Simulation summary

According to PBEsol, N4Nb3 in Amm2 has a magnetic moment of 0.0 μB/atom.
At the r²SCAN+rVV10 level, Pa5Sb3Si in P6_3/mcm (remark: the magnetic order is undecided) shows a magnetic moment of 0.2 μB/atom.
According to PBEsol, GeIr2Si in Pmn2_1 has a magnetic moment of 0.0 μB/atom.
According to r2SCAN, In2LiTcTi2 in P4/mmm has a magnetic moment of 0.0 μB/atom.